r2SCAN+rVV10 predicts that the reaction Si-H + HCl → Si-Cl + H2 of one molecule with one Si-H bond in silicon-rich a-SiN:H ([H] = 13 at.%, cell composition Si₅₂N₅₆H₁₆) (at one 1.48 Å bond picked as typical, with the attacked Si bonded to 1 H and 3 N, and the leaving H to 1 Si, in the product) (remark: the glass is a bond-switching model) has a Bader effective charge of the Si being attacked of 3.06 e and a net Bader charge on the reacting molecule's Cl of -0.76 e. r2SCAN+rVV10 predicts that the reaction Si-CH3 + HBr → Si-Br + CH4 of one molecule with one Si-CH3 bond in methylated silica glass (SiCOH) with equal numbers of methyl groups and Si atoms (simulation cell Si₂₂C₂₂O₃₃H₆₆) (product state for one representative 1.84 Å Si–C bond, attacked Si initially coordinated by 3 O and 1 C, leaving C by 3 H and 1 Si at 109°, 112° and 112° to that bond) (remark: the glass is a bond-switching model) has a Bader effective charge of the Si being attacked of 3.15 e and a net Bader charge on the reacting molecule's Br of -0.71 e. r2SCAN+rVV10 predicts that the reaction Si-O + H2 → Si-H + H-O of one molecule with one Si-O bond in vitreous Hf₂Si₂O₅N₂ (at one 1.63 Å bond picked for a low product, with the attacked Si bonded to 1 O and 3 N, and the leaving O to 1 Si and 2 Hf at angles of 123° and 126° to the bond, at the transition state) (remark: a learned potential made the glass; the highest of 2 saddles; a higher saddle may lie on the way) has a Bader effective charge of the Si being attacked of 3.00 e, a Bader charge on the leaving O atom of -1.30 e, a Bader effective charge of the attacking H atom from the molecule of -0.71 e and a net atomic charge of the transferred H from Bader analysis of 0.58 e. r2SCAN+rVV10 predicts that the reaction Si-N + CH3OH → Si-OCH3 + H-N of one molecule with one Si-N bond in amorphous Si2N2O (at one 1.75 Å bond picked as typical, with the attacked Si bonded to 1 O and 3 N, and the leaving N to 3 Si at angles of 87° and 134° to the bond, before the molecule comes) (remark: a learned potential made the glass) has a Bader effective charge of the Si being attacked of 3.13 e and a Bader charge on the leaving N atom of -2.26 e. r2SCAN+rVV10 predicts that the reaction Si-O + HBr → Si-Br + H-O of one molecule with one Si-O bond in vitreous Si₄O₅N₂ (product state for one representative 1.66 Å bond, attacked Si coordinated to 3 O and 1 N, leaving O coordinated to 2 Si at 93° to that bond) (remark: a learned potential made the glass; the attacked bond doesn't fully break) has a Bader effective charge of the Si being attacked of 3.12 e, a Bader charge on the leaving O atom of -1.51 e, a net Bader charge on the reacting molecule's Br of -0.69 e and a net atomic charge of the transferred H from Bader analysis of 0.69 e. r2SCAN+rVV10 gives the reaction Si-CH3 + CH3OH → Si-OCH3 + CH4 of one molecule with one Si-CH3 bond in porous organosilicate glass (SiCOH) with two methyl groups to three Si (modelled as Si27C18O45H54) (at one 1.85 Å bond picked for a low product, with the attacked Si bonded to 3 O and 1 C, and the leaving C to 3 H and 1 Si at angles of 111°, 111° and 112° to the bond, before the molecule comes) (remark: the glass is a bond-switching model) a Bader effective charge of the Si being attacked of 3.15 e and a Bader charge on the leaving C atom of -0.73 e. r2SCAN+rVV10 gives the reaction Si-H + H2 → Si-H + H2 of one molecule with one Si-H bond in amorphous SiCN:H with a hydrogen content of 21 at.% (simulation cell Si₄₆N₃₂C₂₆H₂₈) (at one 1.49 Å bond picked for a low transition state, with the attacked Si bonded to 1 H, 1 N and 2 C, and the leaving H to 1 Si, before the molecule comes) (remark: the glass is a bond-switching model) a Bader effective charge of the Si being attacked of 2.63 e and a Bader charge on the leaving H atom of -0.67 e. r2SCAN+rVV10 predicts that the reaction Si-O + H2 → Si-H + H-O of one molecule with one Si-O bond in low-density a-SiO₂ (at one 1.64 Å Si–O bond picked for a low product, with the attacked Si bonded to 4 O, and the leaving O to 2 Si at 134° to the bond, with the molecule next to it before reaction) (remark: the glass is a bond-switching model) has a Bader effective charge of the Si being attacked of 3.27 e, a Bader charge on the leaving O atom of -1.63 e, a Bader effective charge of the attacking H atom from the molecule of -0.01 e and a net atomic charge of the transferred H from Bader analysis of 0.01 e. r2SCAN+rVV10 predicts that the reaction Si-O + H2S → Si-SH + H-O of one molecule with one Si-O bond in organosilicate glass (SiCOH) with one methyl group to three Si (modelled as Si30C10O55H30) (at one 1.62 Å bond picked as typical, with the attacked Si bonded to 4 O, and the leaving O to 2 Si at an angle of 137° to the bond, with the molecule beside it, before it reacts) (remark: the glass is a bond-switching model) has a Bader effective charge of the Si being attacked of 3.27 e, a Bader charge on the leaving O atom of -1.64 e, a net Bader charge on the reacting molecule's S of 0.08 e and a net atomic charge of the transferred H from Bader analysis of -0.02 e. r2SCAN+rVV10 gives the reaction Si-Si + HBr → Si-Br + H-Si of one molecule with one Si-Si bond in SiOₓ glass (x = 1.75, simulated as Si₄₀O₇₀) (at one 2.37 Å bond picked for a low transition state, with the attacked Si bonded to 3 O and 1 Si, and the leaving Si to 3 O and 1 Si at angles of 107°, 110° and 112° to the bond, before the molecule comes) (remark: the glass is a bond-switching model) a Bader effective charge of the Si being attacked of 2.45 e and a Bader charge on the leaving Si atom of 2.54 e. r2SCAN+rVV10 gives the reaction Si-C + H2S → Si-SH + H-C of one molecule with one Si-C bond in a-SiC:H with 42 at.% H (modeled as Si₄₀C₄₄H₆₀) (at one 1.89 Å bond picked for a low product, with the attacked Si bonded to 4 C, and the leaving C to 1 H and 3 Si at angles of 84°, 113° and 116° to the bond, before the molecule comes) (remark: the glass is a bond-switching model) a Bader effective charge of the Si being attacked of 2.78 e and a Bader charge on the leaving C atom of -2.03 e. r2SCAN+rVV10 predicts that the reaction Si-O + NH3 → Si-NH2 + H-O of one molecule with one Si-O bond in borosilicate glass with four B to 15 Si (modelled as Si30B8O72) (at one 1.61 Å bond picked as typical, with the attacked Si bonded to 4 O, and the leaving O to 2 Si at an angle of 153° to the bond, before the molecule comes) (remark: the glass is a bond-switching model) has a Bader effective charge of the Si being attacked of 3.28 e and a Bader charge on the leaving O atom of -1.63 e. r2SCAN+rVV10 gives the reaction Si-O + HBr → Si-Br + H-O of one molecule with one Si-O bond in vitreous MgSiO₃ (single Si–O bond (1.64 Å) selected for a low-lying transition state, with the Si under attack coordinated by 4 O and the leaving O coordinated by 2 Si + 1 Mg, angles to the bond 124° and 130°, product state) (remark: a learned potential made the glass; other bonds change too) a Bader effective charge of the Si being attacked of 3.09 e, a Bader charge on the leaving O atom of -1.50 e, a net Bader charge on the reacting molecule's Br of -0.65 e and a net atomic charge of the transferred H from Bader analysis of 0.62 e. r2SCAN+rVV10 predicts that the reaction Si-O + H2 → Si-H + H-O of one molecule with one Si-O bond in SiOₓ glass (x = 1.5, simulated as Si₄₄O₆₆) (in the final state of the reaction at Si in 4-fold O coordination, cleaving a typical 1.6 Å bond to O that linked 2 Si at an angle of 156°) (remark: the glass is a bond-switching model; the attacked bond doesn't fully break) has a Bader effective charge of the Si being attacked of 3.15 e, a Bader charge on the leaving O atom of -1.54 e, a Bader effective charge of the attacking H atom from the molecule of -0.66 e and a net atomic charge of the transferred H from Bader analysis of 0.69 e. r2SCAN+rVV10 predicts that the reaction Si-O + HBr → Si-Br + H-O of one molecule with one Si-O bond in SiOCN glass (H atomic fraction 11%, model stoichiometry Si₄₀O₄₀N₁₈C₁₀H₁₄) (at one 1.61 Å bond picked as typical, with the attacked Si bonded to 2 O, 1 N and 1 C, and the leaving O to 2 Si at an angle of 152° to the bond, in the product) (remark: the glass is a bond-switching model; the attacked bond doesn't fully break) has a Bader effective charge of the Si being attacked of 2.98 e, a Bader charge on the leaving O atom of -1.57 e, a net Bader charge on the reacting molecule's Br of -0.68 e and a net atomic charge of the transferred H from Bader analysis of 0.68 e. r2SCAN+rVV10 predicts that the reaction Si-O + H2S → Si-SH + H-O of one molecule with one Si-O bond in borophosphosilicate glass (BPSG) with 3 B and 2 P atoms per 14 Si atoms (Si₂₈B₆P₄O₇₅ cell) (pre-reaction complex at a representative 1.62 Å Si–O bond, attacked Si coordinated by 4 O, leaving O by 2 Si at 143° to that bond) (remark: the glass is a bond-switching model) has a Bader effective charge of the Si being attacked of 3.28 e, a Bader charge on the leaving O atom of -1.63 e, a net Bader charge on the reacting molecule's S of 0.08 e and a net atomic charge of the transferred H from Bader analysis of -0.02 e.